Simulation summary

amorphous In-Ga oxide (In:Ga = 1:5), O atom (neighbours Ga at 1.78 Å (which has 4 O), Ga at 1.79 Å (4 O); 3.26 Å from the defect) at an O vacancy (charge 0; the missing O was bonded to 1 In and 2 Ga; nearest metals Ga at 1.4 Å, In at 2.0 Å, Ga at 2.7 Å, Ga at 2.9 Å and Ga at 3.3 Å); HSE06 on r²SCAN geometries (remark: such values missed their lab check; a learned potential made the glass); quadrupole coupling C_Q of ¹⁷O 5.48 MHz; field-gradient asymmetry η 0.69
Mo [Im-3m], Cu-Cl pair (Cu on Mo's site and Cl on Mo's site), 108-site supercell; r²SCAN (remark: this method missed its lab check on indium's pairs in Cu and Ag); binding energy (of the most stable configuration found, positive if they attract) 0.413 eV
gas-phase methyl/chloride exchange between (CH3C5H4)Pt(CH3)3 and SiCl4, forming (CH3C5H4)Pt(CH3)2Cl and SiCl3CH3; r²SCAN-D4//ωB97X-D3(BJ) (remark: not checked against measurements); reaction enthalpy at 298 K -7.6 kJ/mol
CH3CH2CH2 adsorbed on the ZrAl3(110) surface, D0₂₃ structure, Al-terminated; rev-vdW-DF2; shortest bond from adsorbate C to surface Al 2.02 Å; longest C-C bond length within the adsorbate 1.53 Å
monoclinic HfO2(-111) with hydroxyl coverages of 2.3 OH/nm² (terminal) and 2.3 OH/nm² (bridging), reaction O-H* + CoCp(CO)2 → O-Co(CO)2* + CpH (first ligand exchange), in-plane supercell area 1.31 nm²; r²SCAN+rVV10 (remark: this method missed its lab check on barriers; a spin crossing wasn't calculated; its electronic state is in doubt; the barrier may be largely the molecule's release from another site); activation barrier (from the adsorbed state) 1.43 eV; transition-state energy (relative to the separated reactants) 0.37 eV; reverse barrier (from an intermediate) 0.53 eV
amorphous form of Ga2O3, Ga atom (neighbours O at 1.85, 1.87 and 1.87 Å; H at 1.60 Å; nearest metal Ga at 3.08 Å; 1.6 Å from the defect) at an O vacancy holding two H (charge 0; as two H on metals; the missing O was bonded to 3 Ga; nearest metals Ga at 1.7 Å, Ga at 2.1 Å, Ga at 2.9 Å, Ga at 3.2 Å and Ga at 3.5 Å); HSE06 on r²SCAN geometries (remark: such values missed their lab check; a learned potential made the glass; the sign means little, as η is near 1); quadrupole coupling C_Q of ⁷¹Ga 12.7 MHz; field-gradient asymmetry η 0.96
aqueous-phase Si–O bond cleavage by H2O in a Si(CH3)(OH)2-OSiH3 cluster model of low-k organosilicate glass, in neat water with 6 additional explicit waters, associative route; r²SCAN-D4/SMD//B3LYP-D4 (remark: this method missed its lab check); Gibbs energy barrier at 25 °C (largest rise from the reactants or any minimum reached first) 85.6 kJ/mol; log10 of the Eyring rate per bond in s⁻¹ (25 °C, in pure water) -2.2
clean Si(111)-(2×2) adatom–rest-atom surface, Si atom (bonded to 3 C and N) of intact adsorbed SiMe3(NMe2), adsorbed at a surface density of 0.65 × 10¹⁴ per cm²; r²SCAN+rVV10 (remark: the real surface's full reconstruction is left out); shortest bond length Si-C 1.85 Å; longest bond length Si-C 1.87 Å; bond length Si-N 1.86 Å; height above the adsorbate-free surface's top heavy atom 2.9 Å
dissociation of adsorbed CHCCHCC into adsorbed CHCC and CHC on the Al/Co-terminated CoAl(110) surface bearing 6.6 O atoms per nm², slab cell with a surface area of 0.91 nm²; RPBE//rev-vdW-DF2 (remark: not checked against measurements; the layer rearranges into a higher form than its reference, and a lower one may exist); reaction energy (each species adsorbed separately) -0.53 eV
amorphous In-Ga-Zn-O (In:Ga:Zn = 2:1:1), In atom (neighbours O at 2.09, 2.12, 2.18 and 2.24 Å; H at 2.09 Å; nearest metal Zn at 3.11 Å; 2.09 Å from the defect) at an O vacancy with one H 2.0 Å away (charge 0; as H on metal; the missing O was bonded to 2 In and 2 Zn; the metals nearest to the vacant site are In at 2.1 Å, In at 2.2 Å, Zn at 2.2 Å, Zn at 2.4 Å and Zn at 3.4 Å); r²SCAN (remark: not checked against measurements; a learned potential made the glass; it may ionize in a larger cell; this method's Ga and In couplings were 30 to 70% too small in two measured radicals; the isotropic part lacks core polarization; this form is never the stable one in HSE06); isotropic ¹¹⁵In hyperfine coupling 601 MHz; principal ¹¹⁵In hyperfine value (smallest in size) 571 MHz; principal ¹¹⁵In hyperfine value (middle in size) 575 MHz; principal ¹¹⁵In hyperfine value (largest in size) 657 MHz
pyridine adsorbate on pristine TiC(100), associative (non-dissociative) adsorption at 0.82 nm⁻²; rev-vdW-DF2; shortest bond from adsorbate N to surface Ti 2.35 Å
a-Si:H with 10 at.% H (H12Si108 model), reaction Si-H + HBr → Si-Br + H2 of one molecule with one Si-H bond, single 1.49 Å Si–H bond, a low-TS choice, attacked Si with r(Si–H) = 1.49 Å and r(Si–Si) = 2.37, 2.42, 2.48 Å, leaving H linked to 1 Si; r²SCAN+rVV10 (remark: barely checked against measurements; a learned potential made the glass; other bonds change too; probably about 0.2 eV too low, to judge by coupled cluster on molecules; the highest of 3 saddles; a higher saddle may lie on the way; the gap nearly closes, so one determinant may be unreliable); activation barrier (from the molecule's lowest state beside the bond) 0.43 eV
Si0.5Ge0.5(100)(2×1) with one H at each end of every dimer, after taking up 4.9 × 10¹⁴ HF/cm², recoil ejection of GeH2SiF3 from the surface, outward momentum normal to the surface imparted to the entire GeH2SiF3 moiety, attached via 1 Ge–Si bond with its Ge lying 1.66 Å beneath the topmost atom, 1.22 nm² simulation cell, 0 K; r²SCAN+rVV10 on r²SCAN geometries (remark: not checked against measurements); frozen-atom removal energy (to take neutral GeH2SiF3 far away with every atom frozen) 3.10 eV
alpha-aluminum(III) oxide, carbon dopant on an aluminum site paired with a carbon dopant on an aluminum site (C(Al)–C(Al)), charge +4, Ci symmetry, atom: one of the defect's two C, with 3 O as neighbours; r²SCAN; single-atom (Einstein) wavenumber (stiffest axis, with all other atoms held) 1299 cm-1; single-atom (Einstein) wavenumber (middle axis, with all other atoms held) 1155 cm-1; single-atom (Einstein) wavenumber (softest axis, with all other atoms held) 739 cm-1
cubic InAs (indium monoarsenide) [F-43m], (100) slab, relaxed 1×1 slab with In and As terminations, thickness 18.3 Å, interlayer spacing at the cut 1.53 Å, In-terminated side, As at a depth of 1.29 Å from the outermost atom; r²SCAN (remark: the clean faces are a reconstruction, which may need heat to form; may depend on the slab's thickness); outward displacement from the bulk site 0.07 Å; lateral displacement from the bulk site 0.03 Å; Bader charge -0.85 e; shortest As-In distance 2.675 Å
monoclinic ZrO2(-111) bearing 4.5 bridging OH per nm² (hydroxylated), reaction O-AlEt2* + H2O → O-AlEt(OH)* + C2H6 (co-reactant's ligand exchange; following O-H* + AlEt3 → O-AlEt2* + C2H6; the grafted Al is bonded to two O of the surface), A_cell = 1.33 nm²; HSE06-D3(BJ)//r²SCAN+rVV10 (remark: not checked against measurements; other bonds change too); reaction energy (from the separated reactants to the separated products) -1.91 eV; reaction energy (from the separated reactants to the adsorbed products, before desorption) -2.27 eV; desorption energy of the gaseous product 0.36 eV
tetragonal HfSiO4 (hafnium(IV) silicate) [I41/amd], aluminum dopant on a silicon site paired with the hydrogen interstitial (Al(Si)–H(i)), charge +1, spin 1/2, about C1 symmetry, nucleus: Si with 4 O at 1.62 to 1.63 Å, 3.43 Å from the atom with the most spin; HSE (remark: the isotropic part lacks core polarization); principal ²⁹Si hyperfine value (smallest in size) 1.51 MHz; principal ²⁹Si hyperfine value (middle in size) 2.51 MHz; principal ²⁹Si hyperfine value (largest in size) 2.65 MHz
ordered Hf0.5Zr0.5O2 [Pc], tungsten dopant on a hafnium site paired with an oxygen monovacancy (W(Hf)–V(O)), polar orthorhombic phase, Hf and Zr in alternate (001) planes, charge -1, spin 1/2, on the O site with 1 Hf and 2 Zr at a mean 2.11 Å, about C1 symmetry, nucleus: Zr with 6 O at 2.02 to 2.27 Å, 3.1 Å from the atom with the most spin; r²SCAN on HSE06 geometries (remark: hardly checked against measurements for such a metal; this charge is never the stable one; the ground state is unsure; the isotropic part lacks core polarization; in a test radical the isotropic part was over 25% off the all-electron value); axial ⁹¹Zr hyperfine coupling b (A∥ = a + 2b) -2.16 MHz
excess Ni atom in non-crystalline ZnSnO3, in charge state +3, EF = (E_VBM + E_CBM)/2, averaged over the most favourable site per cell; r²SCAN+rVV10 on r²SCAN geometries (remark: not checked against measurements; a learned potential made the glass; charge or spin leaves the guest in some cells); solution energy (against bulk Ni) -0.76 eV; solution energy (against a free Ni atom) -5.61 eV
oxygen vacancy near the GeO2/Ge(111) interface, 2-coordinated site (all Ge) in amorphous GeO2, 3.6 Å away from interface 1; HSE (remark: one site in one model; this method missed its lab check); effective correlation energy U (charge -1) -0.40 eV
amorphous In-Ga-Zn-O (In:Ga:Zn = 1:1:2), Zn atom (neighbours O at 1.99, 2.00 and 2.01 Å; H at 1.60 Å; nearest metal Zn at 2.66 Å; 1.6 Å from the defect) at interstitial H (charge -1; as H on metal; nearest metals Zn at 1.6 Å, Zn at 1.9 Å, Ga at 2.5 Å, Zn at 2.6 Å and Ga at 3.0 Å); LAK on r²SCAN geometries (remark: such values missed their lab check; a learned potential made the glass; usually not the lowest form at this charge); quadrupole coupling C_Q of ⁶⁷Zn -16.5 MHz; field-gradient asymmetry η 0.70
amorphous SiO2 with 4.1 OH per nm², reaction O-H* + Ta(NMe2)5 → O-Ta(NMe2)4* + HNMe2 (first ligand exchange), 1.45 nm² cell; HSE06-D3(BJ)//r²SCAN+rVV10 (remark: one patch of a glass that a learned potential made); lowest unoccupied level of the slab (after the step, with any gaseous product gone, relative to vacuum) -1.26 eV
perovskite-phase SrZrO3 with 2 sodium substituted for strontium and 1 oxygen vacancy for every 8 formula units, most favorable arrangement found, cell and ions relaxed, space group Pm, pseudo-cubic axes with a ≤ b ≤ c, monodomain fixed-strain response at 0 K; r²SCAN+rVV10 with PBEsol's Born charges and ε∞ (remark: not checked against measurements; the cell is polar, so this may be a frozen ferroelectric's response); permittivity between fields of ±1 MV/cm (along c) 32.4; polarization induced by 1 MV/cm (along c) 2.78 μC/cm²; energy density stored at 1 MV/cm (along c) 1.38 J/cm³
H/AlN(000-1), neutral P atom on N's site, 3/4 ML H, 1.00 nm² supercell; r²SCAN+rVV10 (remark: includes a rearrangement of the surface); Bader charge of the P atom (in the top atomic layer (a covered site)) -1.10 e; Bader charge of the P atom (in the top atomic layer (a threefold site)) -2.25 e; Bader charge of the P atom (in the third atomic layer) -2.35 e; Bader charge of the P atom (in the fifth atomic layer) -2.35 e
H2PO4⁻-mediated In–O bond scission in the In2O3 model cluster In(OH)2(H2O)-OIn(OH)2(H2O) in water, extra explicit H2O: 3, etchant: 1 mol/L, path: alternative to lowest found, mechanism: metal binds incoming group first; PBE0-D3(BJ)/SMD//B3LYP-D4 (remark: this method missed its lab check; the metal has fewer neighbors than in many solids, so may react far more easily than its film; the metal may hold too few waters; ωB97M-V's barriers on metals are below measured ones; forms with a further bridge, which can be much lower, were left out); Gibbs energy barrier at 25 °C (largest rise from the reactants or any minimum reached first) 53.0 kJ/mol
atomically adsorbed nitrogen on Cl-covered NbSi2(10-12) (Si-terminated, initial Cl coverage 3.9 per nm²), slab cell with a surface area of 1.53 nm²; rev-vdW-DF2 (remark: this method missed its lab check on clean surfaces; the surface itself rearranges); change in adsorption energy from the clean surface (positive if weaker) -0.10 eV
adsorbate-free Ir(111), band of the symmetric Ir-C stretch of C bonded to three Ir and O (mixed with the skeletal bend at Ir bonded to C and 9 Ir; skeletal bend at Ir bonded to C, Co and 9 Ir; one mode per cell) at the reacting site after the step CoCp(CO)2 → Co(C5H5)(CO)* + CO*, 1.0 nm² per periodic cell; rev-vdW-DF2 (remark: not checked against measurements; the product may have lower forms); infrared intensity (per cell, field normal to the surface) 0.1 km/mol
tetragonal ZrSiO4 (zirconium(IV) silicate) [I41/amd], aluminum dopant on a silicon site paired with a nitrogen dopant on an oxygen site (Al(Si)–N(O)), charge +3, spin 1/2, about C1 symmetry, nucleus: Si with 4 O at 1.62 to 1.64 Å, 3.04 Å from the atom with the most spin; DD-PBE0 on HSE06 geometries (remark: the isotropic part lacks core polarization); isotropic ²⁹Si hyperfine coupling a 0.02 MHz; axial ²⁹Si hyperfine coupling b (A∥ = a + 2b) -0.47 MHz
4H-carborundum, magnesium dopant on a silicon site paired with a titanium dopant on a silicon site (Mg(Si)–Ti(Si)), 4H polytype, charge -1, C1 symmetry, local vibrational mode: the 4th highest of 4, mostly of atoms other than the defect's Mg, in a phonon gap; r²SCAN (remark: its lab check passed, but had no case like this); harmonic wavenumber 650 cm-1; harmonic wavenumber (²⁶Mg in place of ²⁴Mg at the defect's Mg) 650 cm-1
one oxygen atom introduced into the amorphous TaC structure, lowest-energy site, averaged over cells; r²SCAN (remark: a most stable site has a host atom moved to another place, and a lower one may have been missed; a learned potential made the glass); coordination number of O 3.3
orthorhombic IrSi (iridium monosilicide) [Pnma], vacancy-assisted cadmium migration, replacing silicon, paired with a silicon vacancy, b the shortest and c the longest axis; r²SCAN; Bader charge of Cd (in the lowest state) 0.48 e; magnetic moment of Cd (in the lowest state) 0 μB; relaxation volume (in the lowest state) 3.9 Å³; shortest Cd-Ir distance (in the lowest state) 2.64 Å; shortest Cd-Si distance (in the lowest state) 2.69 Å
H interstitial in amorphous In-Sn-Zn-O (In:Sn:Zn = 1:1:1), 150-atom supercell, sample 5, EF at the CBM, referenced to ½H2; HSE (remark: a learned potential made the glass; not checked against measurements; includes a lasting rearrangement of the glass); formation energy at the most stable site (charge -1, as a hydroxyl beside two trapped electrons) -0.19 eV